r2SCAN+U predicts that FeTeO₃F (P2₁/c) has an effective electron mass in the a direction of 5.3 m_e and a m_e* along b of 37 m_e.